{"compound": "CsRbNi2Cl6", "space_group": "P-6m2", "system": "neutral Cl vacancy (site 1 of 2), 30-atom cell", "method": "PBE", "total spin moment ms of the cell [μB]": 11, "highest spin moment of any atom [μB]": 1.482}
{"compound": "Mg2CdZnTe4", "space_group": "#1", "system": "neutral Zn vacancy (V(Zn)) (site 1 of 2), 32-atom simulation cell", "method": "RPBE", "remark": "doubtful", "total spin moment ms of the cell [μB]": 0.485, "highest spin moment of any atom [μB]": 0.063}